crystal	symmetry	functional	remark	ΔH_mix relative to CdHgSTe (P3m1) and CdMgSTe (P3m1) [meV/atom]
trigonal Cd6HgMg5S6Te6	P31m	HSE06	doubtful: it includes the strain energy of another functional's geometry	13.52